We ran PBE activation and segregation energies in a Korhonen-type stress, solute and void model on Cu with 0.15% Zr, 150 nm grains and Σ5(310) boundaries and found that its log10 TTF (hours) is 6.40.